Calculated properties

Formula & System & Functional & Remark & Thermochemical threshold E$_{th}$(0 K) [eV] \\
\hline
gas-phase dissociative ionization e⁻ + V(OH)(OEt)3 → V(OH)(OEt)2 + OEt⁺ (rearranged) + 2 e⁻ & - & ωB97M-V//ωB97X-D3(BJ) & not checked against measurements & 9.58 \\
the gas-phase dissociative electron attachment e⁻ + ZrCl3(NiPr2) → ZrCl2(NiPr2)⁻ + Cl & - & r2SCAN-D4//ωB97X-D3(BJ) & not checked against measurements & 4.51 \\
gas-phase dissociative electron attachment e⁻ + ZrF4(NCMe) → ZrF3(NCMe)⁻ + F & NCMe: acetonitrile & r2SCAN-D4//ωB97X-D3(BJ) & not checked against measurements & 4.18 \\
gas-phase ion-pair formation e⁻ + Co(acac)(C2H4) → Co(C2H4)⁺ + acac⁻ + e⁻ & acac: acetylacetonato & B2GP-PLYP-D3(BJ)//ωB97X-D3(BJ) & not checked against measurements; spin-contaminated & 7.51 \\
gas-phase dissociative ionization e⁻ + Cr(CO)4(CNMe) → Cr(CO)4⁺ + CNMe + 2 e⁻ & CNMe: methyl isocyanide & PBE0-D3(BJ)//ωB97X-D3(BJ) & a ground state's spin is unsure & 8.86 \\
the gas-phase dissociative ionization e⁻ + LaCp2Br → LaCpBr + Cp⁺ + 2 e⁻ & - & PBE0-D3(BJ)//ωB97X-D3(BJ) & not checked against measurements & 12.53 \\
gas-phase dissociative ionization e⁻ + TePhCl → TePh + Cl⁺ + 2 e⁻ & - & ωB97M-V//ωB97X-D3(BJ) & not checked against measurements & 15.54 \\
gas-phase dissociative ionization e⁻ + Ru(CO)3(NCMe) → Ru(CO)2(NCMe)⁺ (rearranged) + CO + 2 e⁻ & NCMe: acetonitrile & r2SCAN-D4//ωB97X-D3(BJ) & not checked against measurements & 8.41 \\
the gas-phase ion-pair formation e⁻ + Mg(SiMe3)Cl → MgCl⁻ + SiMe3⁺ + e⁻ & - & B2GP-PLYP-D3(BJ)//ωB97X-D3(BJ) & not checked against measurements & 7.06 \\
the gas-phase dissociative electron attachment e⁻ + TeH(OtBu) → Te(OtBu) + H⁻ & - & CCSD(T)//ωB97X-D3(BJ) & not checked against measurements & 1.89 \\
gas-phase dissociative ionization e⁻ + Ti(CH2tBu)Cl3 → TiCl3⁺ + CH2tBu + 2 e⁻ & - & ωB97M-V//ωB97X-D3(BJ) & not checked against measurements & 11.21 \\
gas-phase ion-pair formation e⁻ + BBr3(NHMe2) → BBr2(NHMe2)⁺ + Br⁻ + e⁻ & - & B2GP-PLYP-D3(BJ)//ωB97X-D3(BJ) & not checked against measurements & 6.13 \\
gas-phase dissociative ionization e⁻ + WCl5(NMe3) → WCl5 + NMe3⁺ + 2 e⁻ & - & ωB97M-V//ωB97X-D3(BJ) & not checked against measurements & 8.83 \\
gas-phase dissociative electron attachment e⁻ + VCpF → VCp + F⁻ & - & B2GP-PLYP-D3(BJ)//ωB97X-D3(BJ) & not checked against measurements & 3.28 \\
the gas-phase ion-pair formation e⁻ + AsH2(NMe2) → AsH2⁻ + NMe2⁺ (rearranged) + e⁻ & - & ωB97M-V//ωB97X-D3(BJ) & not checked against measurements & 6.82 \\
gas-phase dissociative electron attachment e⁻ + Se(NEt2)(OH) → Se(NEt2) + OH⁻ & - & CCSD(T)//ωB97X-D3(BJ) & not checked against measurements & 0.83 \\
gas-phase dissociative electron attachment e⁻ + PdCp2 → PdCp⁻ (rearranged) + Cp & - & B2GP-PLYP-D3(BJ)//ωB97X-D3(BJ) & not checked against measurements; a ground state's spin is unsure & 1.15 \\
gas-phase dissociative ionization e⁻ + Cu(MeCp)2 → Cu(MeCp) + MeCp⁺ + 2 e⁻ & - & B2GP-PLYP-D3(BJ)//ωB97X-D3(BJ) & not checked against measurements; a ground state's spin is unsure & 9.58 \\
the gas-phase dissociative electron attachment e⁻ + VCl3(NMe2) → VCl3 + NMe2⁻ & - & CCSD(T)//ωB97X-D3(BJ) & not checked against measurements; some of this molecule's thresholds have a large triples correction; spin-contaminated & 2.52 \\
gas-phase dissociative ionization e⁻ + MgCp(SiH3) → MgCp⁺ + SiH3 + 2 e⁻ & - & B2GP-PLYP-D3(BJ)//ωB97X-D3(BJ) & not checked against measurements & 9.16 \\
gas-phase dissociative electron attachment e⁻ + VHEt3 → VHEt2 + C2H5⁻ & - & CCSD(T)//ωB97X-D3(BJ) & not checked against measurements; some of this molecule's thresholds have a large triples correction & 2.19 \\
gas-phase dissociative ionization e⁻ + Ge(MeCp)2 → Ge(MeCp) + MeCp⁺ + 2 e⁻ & - & ωB97M-V//ωB97X-D3(BJ) & not checked against measurements; a ground state's spin is unsure & 10.71 \\
gas-phase dissociative ionization e⁻ + Y(NHMe)3 → Y(NHMe)2 + NHMe⁺ (rearranged) + 2 e⁻ & - & CCSD(T)//ωB97X-D3(BJ) & not checked against measurements & 9.77 \\
gas-phase dissociative ionization e⁻ + Hf(OMe)4(OMe2) → Hf(OMe)4⁺ + Me2O + 2 e⁻ & - & r2SCAN-D4//ωB97X-D3(BJ) & not checked against measurements & 9.22 \\